formula  space group  case  observed  method  remark  result
Ge–O bond cleavage in GeF₃-OSiH₃ (a cluster model of SiGe oxide) by HF in aqueous solution  -  3 additional explicit water molecules, 1 M etchant, associative mechanism  -  LC-ωPBE-D3(BJ)/SMD//B3LYP-D4  this method missed its lab check  Gibbs energy barrier at 25 °C (largest rise from the reactants or any minimum reached first) 41.5 kJ/mol; log10 of the Eyring rate per bond in s⁻¹ (25 °C, 1 mol/L of etchant) 5.5
WCl₆(g) + 10 SiH₃Cl(g) → WSi₂(s) + 8 SiCl₂(g) + 15 H₂(g)  -  -  -  RPBE//rev-vdW-DF2  this method missed its lab check, putting depositions too far uphill  electronic reaction energy 5.99 eV; reaction free energy with each gas at 1 bar (200 °C) -2.12 eV; reaction free energy with each gas at 1 bar (300 °C) -3.63 eV; reaction free energy with each gas at 1 bar (400 °C) -5.15 eV
InGaZnO₄ with an amorphous structure  -  O atom (bonded to 2 Ga and 1 Zn; 3.66 Å from the defect) at interstitial H (charge -1; as a hydroxyl; nearest metals Zn at 2.3 Å, In at 2.4 Å, Zn at 2.4 Å, Zn at 2.5 Å and Zn at 2.8 Å)  -  r2SCAN  not checked against measurements; a learned potential made the glass; it may ionize in a larger cell; metals trap two of the electrons, and in HSE06 such forms are almost never as stable as charge +1; includes a lasting rearrangement of the glass; without the cell's charged background, about 0.2 eV higher per unit of positive charge; with the core hole its sign may differ  initial-state O 1s binding-energy shift (relative to its element's mean in the defect-free film) 0.46 eV; initial-state O 1s binding-energy shift (relative to the same atom without the defect) 0.15 eV
w-InN  -  substitutional Cr on the In site (CrIn)  -  DD-RSH-CAM  this charge state isn't settled  distance from the Cr atom to its nearest neighbour, N (charge +1) 1.90 Å; displacement of the Cr atom from the lattice site (charge +1) 0.01 Å
amorphous Ta₂O₅ with a surface OH density of 4.7 nm⁻²  -  Hf atom (in Cl2HHfO; bonded to O and 2 Cl, and to 3 O of the surface) of the adsorbed product of the step O-HfCl3* + H2O → O-HfCl2(OH)* + HCl (earlier: HfCl4 binds at O-H and loses Cl as HCl), adsorption density 0.79 nm⁻²  -  PBEsol ΔSCF on r2SCAN+rVV10 geometries  not checked against measurements; one small patch, and a learned potential made the glass; the surface is metastable, as it has a lower form; the product may have lower forms; less sure for a transition metal in a compound  core-level Hf 4f7/2 binding-energy shift (relative to Hf bonded to 4 Cl in gaseous HfCl4) -2.60 eV
monoclinic P21/c Hf₀.₅Zr₀.₅O₂ co-doped with Ba (6.25%) and Ta (12.5%) on the cation sublattice  -  fully relaxed Hf₁₃Zr₁₃Ta₄Ba₂O₆₄ supercell, one special quasi-random structure  -  r2SCAN+rVV10  the monoclinic phase is strongly distorted  density 7.995 g/cm³; effective polar phonon frequency 316 cm-1
(3-aminopropyl)triethoxysilane adsorbed on bare Co(0001)  -  non-dissociative adsorption, θ = 0.68 nm⁻²  -  r2SCAN+rVV10  at best metastable, as a reacted form is lower in r2SCAN+rVV10  shortest bond from adsorbate O to surface Co 2.25 Å; shortest bond from adsorbate N to surface Co 2.12 Å; largest change in C-O bond length on adsorption 0.024 Å; largest change in Si-O bond length on adsorption 0.015 Å; largest change in C-N bond length on adsorption 0.012 Å
gas-phase ligand exchange Ir(MeCp)(chd) + AlH3 → IrH(chd) + AlH2(MeCp)  -  chd: 1,3-cyclohexadiene  -  PW6B95-D3(BJ)//ωB97X-D3(BJ)  not checked against measurements  transition-state enthalpy at 298 K (relative to the separated reactants, singlet path, step 1 of 2) 13.8 kJ/mol
OH-terminated amorphous SiO₂ (4.1 OH nm⁻²)  -  reaction Mo(CO)6 → Mo(CO)5* + CO at a full inhibitor layer of bis(dimethylamino)dimethylsilane (bound by SiMe2(NMe2)2 + H* → SiC4H12N* + C2H7N; 2.1 per nm²), A = 1.45 nm² per cell  -  HSE06-D3(BJ)//r2SCAN+rVV10  not checked against measurements; one patch of a glass that a learned potential made; the slab has a lower form  transition-state energy (relative to the separated reactants) 1.01 eV; activation barrier (from the adsorbed state) 1.60 eV; shift of the transition-state energy by the inhibitor (inhibited less uninhibited surface, each at its best site) 0.75 eV; reaction energy (from the separated reactants to the adsorbed products) 0.82 eV; reaction energy (from the separated reactants to the separated products) 0.94 eV
diamond-cubic Ge  #227  substitutional Au (AuGe), total spin moment of 0 μB in the +1 charge state and 1 μB in the 0 charge state  Ge (Fd-3m): defect level above the valence band 0.04 eV (for Au, donor, lowest Au level), defect level below the conduction band 0.62 eV (for Au, 300 K, donor)  DD-r2SCAN  the spin is unsure; depends on the cell's size  transition level above valence band (+1/0) 0.09 eV; transition level below conduction band (+1/0) 0.61 eV
interstitial hydrogen near the interface between Si₃N₄ and Si(001)  -  0.3 Å into the Si from interface 2, bonded to 1 N at charge +1, bonded to 1 Si at charge -1, Fermi level at the VBM of Si, against H2 molecules  -  r2SCAN  one site in one model; the H stays a proton, with its electrons on the stack's own atoms; not checked against measurements  formation energy (charge 0) 0.49 eV
N₂ on (110)-oriented tetragonal MoSi₂ with a mixed Mo/Si terminating layer  -  -  -  r2SCAN+rVV10//rev-vdW-DF2  the same calculation in rev-vdW-DF2 missed its lab check on binding energies  harmonic free energy of adsorption at 10 Pa (200 °C) 0.09 eV; harmonic free energy of adsorption at 10 Pa (300 °C) 0.31 eV; harmonic free energy of adsorption at 10 Pa (400 °C) 0.53 eV
Ga1 Sb1  #216  Ca_Ga at the (110) APB, defect charge -1, its bulk site taken as zero  -  r2SCAN (VASP)  not checked against measurements; at some site the defect moved away as it relaxed  site energy (1.0 Å from the fault's middle, beside 1 Ga and 3 Sb) 0.500 eV; site energy (3.3 Å from the fault's middle, beside 4 Sb) -0.068 eV; site energy (5.4 Å from the fault's middle, beside 4 Sb) 0.016 eV
BH(NH₂) → B(NH₂) + H (gas phase)  -  -  -  CCSD(T)//ωB97X-D3(BJ)  not checked against measurements  bond dissociation energy at 0 K 2.88 eV
surface reaction SiH₂Cl₂* → SiHCl₂* + H* on the Si-terminated MnP-type RhSi(011) surface (axes b < a < c)  -  -  -  r2SCAN+rVV10//rev-vdW-DF2  not checked against measurements  reaction energy (each species adsorbed separately) -1.41 eV
Si on Hf's site in a stack of amorphous HfO₂ between Pt(111) electrodes  -  within the amorphous HfO₂ layer, d = 3.2 Å from the electrode's outermost plane, interface 1, 6 O neighbours, 9.9×10¹³ cm^-2  -  r2SCAN  one site in one model; not checked against measurements  formation energy at the electrode's Fermi level (against Si and hcp Hf) 2.61 eV